{"formula": "hexagonal gallium nitride", "case": "defect pair of Mn on the Ga site and O on the N site, charge +1, spin 2, about Cs symmetry, nucleus: O with 3 Ga at 1.99 to 2.00 Å and 1 Mn at 2.15 Å, part of the defect, 2.15 Å from the atom with the most spin", "xc": "HSE06 hybrid DFT", "atomic p spin population ρp (PAW sphere) [electrons]": 0.041}
{"formula": "alpha-quartz germanium dioxide", "case": "Y on the Ge site, charge +1, spin 1, about C1 symmetry, nucleus: O with 1 Ge at 1.70 Å and 1 Y at 2.01 Å, 3.03 Å from the atom with the most spin", "xc": "HSE06 hybrid DFT", "remark": "a lower, rearranged state exists; the ground state is unsure", "atomic p spin population ρp (PAW sphere) [electrons]": 0.019}
{"formula": "baddeleyite-type hafnium oxide", "case": "defect pair of Al on the Hf site and Ta on the Hf site, charge +1, spin 1/2, about C1 symmetry, nucleus: O with 3 Hf at 2.03 to 2.16 Å, 2.76 Å from the atom with the most spin", "xc": "HSE06 hybrid DFT", "remark": "a lower, rearranged state exists", "atomic p spin population ρp (PAW sphere) [electrons]": 0.036}
{"formula": "wurtzite aluminum nitride", "case": "Zn on the Al site, charge 0, spin 1/2, about C3v symmetry, nucleus: N with 3 Al at 1.90 Å and 1 Zn at 2.23 Å, with the most spin", "xc": "HSE06 hybrid DFT", "atomic p spin population ρp (PAW sphere) [electrons]": 0.411}